According to r2SCAN, TlInMo₂O₈ (P-3m1, trigonal) has a net spin moment of 0.00 μB/atom.
According to r²SCAN+rVV10, Ru₂ClF₅ (C2, monoclinic) has a density ρ of 5.16 g cm⁻³, a decomposition energy (negative if stable) of 32 meV atom⁻¹ and an E_coh of 4.05 eV atom⁻¹.
According to r2SCAN, Lu₂Mn₂Si₂C (C2/m, monoclinic) has a site magnetic moment (max.) of 2.23 μ_B, a magnetisation μ0M of 0.00 T, an unsigned degree of spin polarisation at EF of 0.0 % and an energetic preference for ferromagnetism over the lowest-lying alternative ordering of -79 meV per magnetic atom.
At the r2SCAN level, Fe₂VAl (Cmmm, orthorhombic) shows a cell volume per atom of 11.4 Å³/atom.
At the r2SCAN level, K₃HoS₃ (C2/m, monoclinic) shows an E_form of -1.70 eV atom⁻¹.
According to r²SCAN+U, Ba₃Fe₂O₇ (Pm, monoclinic) has an E_form of -2.32 eV atom⁻¹.
At the r2SCAN level, SmFe₂Co₃ (P6/mmm, hexagonal) (remark: 4f moments left out) shows a site magnetic moment (max.) of 2.83 μ_B, a magnetisation μ0M of 1.29 T, an unsigned degree of spin polarisation at EF of 44 % and an energetic preference for ferromagnetism over the lowest-lying alternative ordering of 120 meV per magnetic atom.
At the r²SCAN+rVV10 level, LiMg₂InSe₄ (Pmn2₁, orthorhombic) shows a cell volume per atom of 26.0 Å³/atom.
According to HSE06, CaSO₄ (I4₁/a, tetragonal) has a calculated minimum direct band gap of 8.31 eV, a density ρ of 3.26 g cm⁻³ and a decomposition energy (negative if stable) of 66 meV atom⁻¹. Experiment gives CaSO4 (orthorhombic, Cmcm) a density of 2.96 g/cm³ (298 K).
At the PBE level, Cs₄PtTl₄ (P-43m, cubic) shows a cell volume per atom of 55.6 Å³/atom.
According to r2SCAN, Tl₂SnS₃ (P-1, triclinic) has an E_form of -0.50 eV atom⁻¹.
According to r2SCAN, Rh₂BeAl (P2₁, monoclinic) has a net spin moment of 0.00 μB/atom.